| formula | symmetry | system | method | shortest S-Ru distance [Å] | distance of S from the nearest ideal Ru site [Å] | length of S's hop [Å] |
|---|---|---|---|---|---|---|
| Ru (elemental ruthenium) | P6$_{3}$/mmc, #194 | sulfur interstitial migration, at the highest saddle for diffusion in three dimensions, S next to 3 Ru | DFT (r2SCAN) | 2.00 | 1.56 | 2.13 |